Relaxed structures from a DFT study of Zn on Ga's site at the Ga core of the perfect 60° dislocation in GaAs (F-43m)

They can include metastable forms and reference structures, such as a clean host or a free molecule. Learned potentials proposed many of the starting structures, and made any amorphous part.

The defect in the dipole's cell (As288Ga287Zn, charge -1), relaxed in r2SCAN:
576
Lattice="18.9511 -19.7375 -0.8986 22.6495 19.7375 0.508 0 0 16.0337" pbc="T T T"
As 24.814 -0.43 -0.233
As 23.013 -3.709 0.011
Ga 18.335 -2.88 -0.002
Ga 25.319 -2.866 0.017
Ga 23.178 -6.171 0.141
As 16.099 -3.754 0.086
As 20.647 -16.859 0.21
Ga 23.025 -16.025 0.207
As 23.19 -13.558 0.236
As 25.607 -10.273 0.23
Ga 20.925 -9.454 0.223
As 20.872 -6.993 0.163
As 27.958 -6.917 0.207
Ga 16.266 -6.195 0.224
As 30.336 -3.425 0.192
Ga 16.114 -16.041 0.271
As 16.274 -13.585 0.329
Ga 25.554 -12.764 0.251
Ga 18.576 -12.744 0.267
As 18.622 -10.287 0.267
Ga 27.954 -9.433 0.269
Ga 30.299 -5.975 0.271
Ga 14.066 -9.483 0.388
As 14.011 -7.059 0.391
Ga 11.645 -3.018 0.417
As 11.139 -0.643 0.385
As 11.784 -10.292 0.513
Ga 32.883 -2.703 0.497
Ga 9.474 -6.37 0.622
As 7.162 -7.05 0.726
As 9.471 -3.986 0.745
As 40.435 -0.437 0.66
Ga 35.879 0.44 0.701
As 33.47 -0.289 0.785
As 36.454 2.864 0.845
Ga 5.17 -2.856 0.877
Ga 1.201 0.442 1.046
Ga 32.117 3.945 1.026
Ga 34.438 7.037 0.965
As 5.709 -0.439 1.074
Ga 8.134 0.331 1.068
As 8.823 2.744 1.138
As 29.92 3.024 1.125
As 32.131 6.342 1.065
As 11.316 6.005 1.25
Ga 27.565 7.077 1.243
Ga 29.814 10.279 1.166
Ga 11.358 3.453 1.265
Ga 13.652 6.928 1.326
As 13.657 9.449 1.275
As 27.521 9.498 1.259
Ga 16.003 10.275 1.348
Ga 25.332 13.589 1.341
Ga 25.455 3.733 1.414
As 18.406 6.153 1.407
As 25.316 6.183 1.353
Ga 20.714 6.981 1.404
As 20.67 9.443 1.377
Ga 22.976 10.28 1.352
As 23.028 12.737 1.381
As 16.065 12.762 1.354
Ga 18.425 13.559 1.396
As 25.503 16.041 1.42
As 14.445 -0.543 1.545
As 16.253 2.836 1.462
As 23.213 2.859 1.505
Ga 18.557 3.686 1.491
As 18.624 16.022 1.456
Ga 20.998 16.864 1.465
As 21.357 -0.441 1.748
Ga 16.674 0.387 1.668
Ga 23.615 0.417 1.731
As 28.251 -0.371 1.771
As 19.518 -3.717 2.024
Ga 21.793 -2.881 1.985
As 26.592 -3.673 2.062
Ga 14.932 -2.929 2.072
Ga 28.921 -2.746 2.106
Zn 30.224 0.835 2.15
Ga 19.535 -16.025 2.223
Ga 22.037 -12.736 2.241
As 22.09 -10.272 2.229
Ga 24.419 -9.457 2.224
As 17.42 -7.014 2.228
As 24.381 -6.985 2.161
Ga 19.697 -6.171 2.159
Ga 26.706 -6.141 2.186
As 17.202 -16.884 2.26
As 19.709 -13.566 2.263
Ga 15.178 -12.731 2.347
As 29.119 -10.314 2.293
Ga 17.482 -9.46 2.277
As 31.476 -6.879 2.306
As 15.199 -10.295 2.376
Ga 12.869 -6.266 2.413
As 12.75 -3.852 2.4
Ga 10.637 -9.524 2.539
Ga 33.856 -6.114 2.452
As 34.021 -3.633 2.499
As 10.613 -7.124 2.599
Ga 36.456 -2.858 2.568
As 36.988 -0.431 2.674
Ga 39.359 0.419 2.671
Ga 6.074 -6.208 2.755
Ga 8.461 -3.094 2.792
As 6.158 -3.776 2.856
Ga 32.456 0.711 2.873
Ga 35.446 3.786 2.869
As 35.54 6.21 2.946
As 2.272 -0.414 3.046
As 33.173 3.062 2.989
As 9.049 -0.726 3.094
Ga 4.649 0.437 3.077
As 5.206 2.865 3.107
Ga 7.653 3.622 3.137
Ga 28.789 3.876 3.109
Ga 30.991 7.108 3.085
As 30.963 9.513 3.146
As 7.761 6.114 3.162
As 28.717 6.292 3.219
Ga 10.14 6.895 3.233
As 12.668 2.707 3.308
As 24.114 9.454 3.348
Ga 12.488 10.329 3.257
Ga 26.395 10.306 3.28
As 26.425 12.743 3.329
Ga 13.146 0.235 3.427
As 26.612 2.903 3.416
Ga 14.989 3.638 3.423
As 14.879 6.125 3.354
As 21.885 6.159 3.412
Ga 17.208 6.968 3.398
Ga 24.166 7.003 3.359
As 17.18 9.445 3.362
Ga 19.51 10.265 3.381
As 19.572 12.73 3.399
Ga 21.901 13.565 3.395
Ga 24.432 16.891 3.44
As 19.767 2.858 3.521
Ga 22.044 3.701 3.493
As 22.098 16.023 3.46
As 17.897 -0.445 3.72
Ga 20.158 0.411 3.713
Ga 27.028 0.469 3.689
As 24.801 -0.435 3.785
As 23.011 -3.711 4.02
Ga 18.336 -2.879 4.007
Ga 25.316 -2.869 4.017
Ga 23.177 -6.173 4.149
As 16.1 -3.754 4.095
As 20.646 -16.859 4.219
Ga 23.025 -16.025 4.216
As 23.19 -13.558 4.245
As 25.608 -10.273 4.239
Ga 20.925 -9.454 4.231
As 20.871 -6.994 4.172
As 27.96 -6.916 4.213
Ga 16.267 -6.194 4.232
As 30.342 -3.418 4.181
Ga 16.122 -16.037 4.279
As 16.277 -13.582 4.336
Ga 25.554 -12.763 4.26
Ga 18.578 -12.742 4.275
As 18.622 -10.286 4.276
Ga 27.955 -9.432 4.278
Ga 30.302 -5.969 4.276
Ga 14.068 -9.48 4.395
As 14.012 -7.058 4.4
Ga 11.645 -3.019 4.425
As 11.139 -0.643 4.393
As 11.785 -10.287 4.521
Ga 32.901 -2.722 4.501
Ga 9.474 -6.37 4.63
As 7.161 -7.051 4.734
As 40.429 -0.434 4.673
As 33.585 -0.322 4.742
Ga 35.956 0.437 4.701
As 9.471 -3.987 4.753
As 36.467 2.869 4.847
Ga 5.17 -2.856 4.885
Ga 32.141 3.973 5.003
Ga 34.441 7.044 4.969
As 5.709 -0.439 5.083
Ga 8.134 0.331 5.076
Ga 1.198 0.442 5.057
As 8.823 2.745 5.147
As 29.891 3.144 5.145
As 32.13 6.363 5.07
Ga 27.569 7.065 5.24
Ga 29.814 10.277 5.172
Ga 11.358 3.453 5.273
As 11.316 6.005 5.258
Ga 13.652 6.928 5.334
As 13.657 9.45 5.282
As 27.523 9.489 5.264
Ga 25.332 13.589 5.35
Ga 25.459 3.734 5.407
As 18.406 6.153 5.416
As 25.317 6.182 5.359
Ga 20.714 6.981 5.411
As 20.67 9.443 5.385
Ga 16.003 10.276 5.357
Ga 22.976 10.279 5.359
As 23.028 12.737 5.389
As 16.064 12.763 5.362
Ga 18.424 13.56 5.406
As 25.503 16.042 5.429
As 16.253 2.836 5.471
As 23.216 2.86 5.512
Ga 18.557 3.686 5.5
As 18.623 16.023 5.467
Ga 20.997 16.866 5.476
As 14.445 -0.543 5.553
Ga 16.674 0.387 5.677
Ga 23.614 0.419 5.744
As 21.357 -0.44 5.762
As 28.275 -0.352 5.755
Ga 30.305 0.889 5.895
As 19.518 -3.717 6.034
Ga 21.794 -2.881 5.994
As 26.606 -3.652 6.066
Ga 14.932 -2.929 6.081
Ga 28.952 -2.754 6.111
Ga 19.538 -16.023 6.233
As 22.094 -10.268 6.238
Ga 24.424 -9.45 6.232
As 17.419 -7.015 6.237
As 24.39 -6.975 6.169
Ga 19.697 -6.171 6.168
Ga 26.717 -6.13 6.191
As 17.204 -16.882 6.27
As 19.711 -13.564 6.272
Ga 22.04 -12.733 6.25
As 29.119 -10.314 6.301
Ga 17.481 -9.461 6.285
As 31.476 -6.88 6.312
Ga 15.177 -12.733 6.354
As 15.198 -10.297 6.384
Ga 12.87 -6.265 6.422
As 12.75 -3.852 6.408
Ga 10.638 -9.522 6.548
Ga 33.855 -6.117 6.464
As 34.02 -3.636 6.517
As 10.613 -7.122 6.607
Ga 36.455 -2.859 6.58
As 36.991 -0.432 6.706
Ga 39.364 0.42 6.695
Ga 32.573 0.709 6.739
Ga 6.074 -6.208 6.763
Ga 8.46 -3.095 6.8
As 6.158 -3.776 6.864
Ga 35.452 3.781 6.867
As 33.163 3.074 6.98
As 35.537 6.207 6.951
As 9.048 -0.727 7.103
As 2.272 -0.413 7.055
Ga 4.65 0.437 7.085
As 5.206 2.865 7.116
Ga 7.654 3.622 7.146
Ga 30.995 7.114 7.097
Ga 28.766 3.905 7.173
As 7.761 6.114 7.17
As 28.716 6.314 7.237
Ga 10.14 6.894 7.242
As 30.964 9.517 7.156
As 12.668 2.707 7.316
Ga 12.488 10.328 7.265
Ga 26.396 10.302 7.284
As 26.426 12.74 7.336
Ga 13.146 0.236 7.435
As 26.601 2.916 7.428
Ga 14.989 3.638 7.431
As 14.879 6.125 7.362
As 21.885 6.159 7.421
Ga 17.208 6.968 7.406
Ga 24.167 7.002 7.367
As 17.18 9.445 7.37
As 24.115 9.453 7.356
Ga 19.51 10.264 7.389
As 19.572 12.73 7.407
Ga 21.901 13.564 7.403
Ga 24.433 16.891 7.449
As 19.768 2.859 7.529
Ga 22.045 3.702 7.5
As 22.098 16.023 7.469
As 17.896 -0.445 7.73
Ga 20.157 0.411 7.724
Ga 27.064 0.501 7.716
As 24.836 -0.427 7.785
As 23.018 -3.705 8.028
Ga 18.335 -2.879 8.015
Ga 25.326 -2.864 8.027
As 16.1 -3.754 8.103
As 20.649 -16.859 8.229
Ga 23.027 -16.024 8.225
As 25.608 -10.272 8.247
Ga 20.927 -9.451 8.239
As 20.875 -6.99 8.18
As 27.959 -6.915 8.221
Ga 16.267 -6.195 8.241
Ga 23.182 -6.168 8.157
As 30.337 -3.428 8.197
Ga 16.119 -16.038 8.285
As 16.274 -13.582 8.345
As 23.191 -13.557 8.254
Ga 25.555 -12.763 8.269
Ga 18.578 -12.742 8.283
As 18.623 -10.285 8.284
Ga 27.955 -9.433 8.286
Ga 30.302 -5.981 8.286
Ga 14.067 -9.482 8.404
As 14.011 -7.059 8.408
Ga 11.645 -3.018 8.434
As 11.138 -0.643 8.401
As 11.784 -10.291 8.529
Ga 32.877 -2.728 8.509
Ga 9.474 -6.37 8.639
As 7.161 -7.049 8.744
As 40.438 -0.438 8.687
As 33.481 -0.304 8.741
Ga 35.901 0.445 8.705
As 9.471 -3.986 8.762
Ga 5.17 -2.856 8.894
As 36.457 2.869 8.854
Ga 32.141 3.962 9.019
Ga 34.443 7.039 8.977
As 5.709 -0.439 9.091
Ga 8.134 0.331 9.085
Ga 1.204 0.442 9.069
As 32.131 6.354 9.077
As 8.823 2.745 9.155
As 29.902 3.116 9.165
Ga 29.814 10.28 9.183
Ga 11.358 3.453 9.282
As 11.316 6.005 9.267
Ga 13.652 6.928 9.343
Ga 27.564 7.076 9.258
As 13.657 9.449 9.291
As 27.522 9.497 9.276
Ga 25.453 3.738 9.43
As 18.406 6.153 9.424
As 25.316 6.185 9.37
Ga 20.714 6.981 9.42
As 20.67 9.443 9.393
Ga 16.003 10.274 9.366
Ga 22.976 10.279 9.368
As 23.028 12.736 9.397
As 16.065 12.76 9.372
Ga 18.426 13.558 9.415
Ga 25.332 13.589 9.356
As 25.503 16.041 9.437
As 16.253 2.836 9.479
As 23.214 2.86 9.522
Ga 18.557 3.687 9.508
As 18.625 16.021 9.477
Ga 20.998 16.864 9.485
As 14.444 -0.543 9.561
Ga 16.672 0.387 9.685
Ga 23.629 0.421 9.747
As 21.369 -0.438 9.766
As 28.276 -0.353 9.788
As 19.521 -3.715 10.041
Ga 21.797 -2.879 10.002
As 26.607 -3.651 10.078
Ga 14.932 -2.929 10.089
Ga 28.955 -2.763 10.134
Ga 30.268 0.912 10.091
Ga 19.536 -16.023 10.24
As 22.094 -10.267 10.246
Ga 24.424 -9.45 10.241
As 17.421 -7.013 10.245
As 24.39 -6.974 10.178
Ga 19.699 -6.17 10.176
Ga 26.718 -6.13 10.202
As 17.2 -16.883 10.276
As 19.71 -13.564 10.28
Ga 22.039 -12.733 10.258
As 29.119 -10.314 10.31
Ga 17.482 -9.46 10.294
As 31.476 -6.881 10.323
Ga 15.179 -12.731 10.364
As 15.199 -10.296 10.393
Ga 12.869 -6.266 10.43
As 12.749 -3.852 10.417
Ga 33.855 -6.116 10.47
As 34.016 -3.632 10.52
Ga 10.638 -9.523 10.557
As 10.613 -7.124 10.616
Ga 36.452 -2.859 10.586
As 36.965 -0.428 10.7
Ga 39.349 0.42 10.693
Ga 6.074 -6.208 10.772
Ga 8.461 -3.094 10.809
Ga 32.57 0.732 10.807
As 6.159 -3.776 10.873
Ga 35.46 3.786 10.882
As 33.17 3.088 11
As 35.538 6.21 10.962
As 9.049 -0.727 11.111
As 2.274 -0.415 11.066
Ga 4.651 0.437 11.095
As 5.207 2.865 11.125
Ga 30.997 7.11 11.108
Ga 7.654 3.622 11.155
Ga 28.768 3.903 11.193
As 7.761 6.114 11.179
As 28.716 6.312 11.245
Ga 10.14 6.895 11.25
As 30.965 9.514 11.164
As 12.668 2.707 11.324
Ga 12.489 10.326 11.274
Ga 26.394 10.308 11.295
As 26.425 12.744 11.345
Ga 13.146 0.235 11.444
As 26.602 2.914 11.443
Ga 14.989 3.638 11.44
As 14.879 6.125 11.371
As 21.884 6.158 11.429
Ga 17.208 6.967 11.415
Ga 24.165 7.002 11.379
As 17.18 9.445 11.379
As 24.114 9.454 11.365
Ga 19.511 10.264 11.398
As 19.573 12.729 11.416
Ga 21.902 13.564 11.412
As 19.768 2.858 11.538
Ga 22.045 3.701 11.512
As 22.099 16.022 11.479
Ga 24.433 16.89 11.458
As 17.898 -0.445 11.735
Ga 20.159 0.411 11.728
Ga 27.053 0.498 11.749
As 24.827 -0.429 11.799
As 23.018 -3.705 12.037
Ga 18.336 -2.879 12.023
Ga 25.326 -2.865 12.041
As 16.1 -3.754 12.111
As 20.645 -16.859 12.236
Ga 23.025 -16.025 12.232
Ga 20.927 -9.451 12.248
As 20.875 -6.991 12.188
As 27.959 -6.915 12.232
Ga 16.267 -6.195 12.249
Ga 23.182 -6.169 12.166
As 30.339 -3.428 12.214
Ga 16.12 -16.038 12.295
As 23.19 -13.557 12.262
Ga 25.554 -12.763 12.277
Ga 18.578 -12.742 12.292
As 18.623 -10.285 12.293
As 25.608 -10.272 12.256
Ga 27.954 -9.433 12.295
Ga 30.302 -5.981 12.297
As 16.275 -13.583 12.354
Ga 14.067 -9.482 12.413
As 14.011 -7.059 12.416
Ga 11.645 -3.019 12.442
As 11.139 -0.644 12.41
As 11.784 -10.29 12.539
Ga 32.884 -2.73 12.52
Ga 9.474 -6.37 12.648
As 40.423 -0.435 12.69
Ga 35.911 0.442 12.721
As 7.162 -7.051 12.752
As 9.471 -3.987 12.77
As 33.503 -0.312 12.77
Ga 5.171 -2.856 12.902
As 36.461 2.867 12.866
Ga 32.135 3.964 13.043
Ga 34.441 7.039 12.99
As 5.712 -0.44 13.1
Ga 8.136 0.331 13.093
Ga 1.195 0.442 13.073
As 32.129 6.355 13.091
As 8.824 2.745 13.164
As 29.895 3.122 13.188
Ga 29.815 10.277 13.192
Ga 11.358 3.453 13.29
As 11.316 6.005 13.275
Ga 27.562 7.077 13.267
As 13.658 9.449 13.3
As 27.521 9.498 13.282
As 18.406 6.152 13.433
As 25.316 6.183 13.379
Ga 13.652 6.928 13.351
Ga 20.714 6.98 13.429
As 20.671 9.442 13.402
Ga 16.003 10.276 13.374
Ga 22.976 10.279 13.377
As 23.029 12.736 13.406
As 16.063 12.764 13.381
Ga 18.424 13.56 13.423
Ga 25.332 13.589 13.366
As 25.504 16.041 13.446
As 16.253 2.836 13.487
As 23.215 2.861 13.531
Ga 18.557 3.686 13.517
Ga 25.458 3.735 13.451
As 18.621 16.024 13.484
Ga 20.995 16.865 13.492
As 14.445 -0.543 13.569
Ga 16.674 0.387 13.692
As 21.36 -0.44 13.772
As 28.275 -0.347 13.811
Ga 23.618 0.419 13.759
As 19.519 -3.716 14.049
Ga 21.794 -2.881 14.011
As 26.607 -3.65 14.09
Ga 14.932 -2.929 14.097
Ga 28.955 -2.756 14.149
Ga 30.268 0.919 14.124
Ga 19.534 -16.024 14.249
Ga 24.423 -9.45 14.25
As 24.39 -6.974 14.187
Ga 19.697 -6.171 14.184
Ga 26.717 -6.129 14.213
As 17.198 -16.884 14.287
As 19.709 -13.565 14.289
Ga 22.038 -12.734 14.267
As 22.093 -10.268 14.254
As 29.119 -10.315 14.318
Ga 17.482 -9.461 14.302
As 17.42 -7.014 14.253
As 31.475 -6.881 14.334
Ga 15.178 -12.732 14.373
As 15.198 -10.296 14.402
Ga 12.87 -6.265 14.438
As 12.75 -3.852 14.425
Ga 33.853 -6.113 14.481
As 34.013 -3.63 14.535
Ga 10.638 -9.522 14.567
As 10.614 -7.123 14.624
Ga 36.449 -2.856 14.595
As 36.963 -0.426 14.72
Ga 39.345 0.42 14.705
Ga 6.074 -6.208 14.78
Ga 8.461 -3.094 14.817
Ga 32.571 0.728 14.83
As 6.159 -3.776 14.881
Ga 35.459 3.784 14.893
As 33.172 3.087 15.015
As 35.539 6.209 14.972
As 9.049 -0.727 15.12
As 2.273 -0.414 15.069
Ga 4.65 0.437 15.1
As 5.206 2.865 15.132
Ga 30.994 7.11 15.123
Ga 7.654 3.622 15.162
Ga 28.785 3.912 15.239
As 7.761 6.114 15.187
As 30.966 9.514 15.174
As 12.668 2.707 15.333
As 28.712 6.32 15.252
Ga 10.14 6.894 15.258
Ga 12.488 10.327 15.283
Ga 26.395 10.306 15.304
Ga 14.989 3.638 15.448
As 14.879 6.125 15.38
As 21.884 6.158 15.438
Ga 17.208 6.968 15.423
Ga 24.166 7.003 15.388
As 17.18 9.445 15.387
As 24.114 9.454 15.373
Ga 19.51 10.264 15.406
As 19.572 12.729 15.423
As 26.425 12.742 15.354
Ga 21.902 13.564 15.419
Ga 13.147 0.235 15.452
As 19.767 2.858 15.546
As 26.613 2.908 15.454
Ga 22.044 3.701 15.52
As 22.099 16.022 15.484
Ga 24.433 16.89 15.465
As 17.896 -0.445 15.744
Ga 20.157 0.41 15.737
Ga 27.047 0.481 15.781
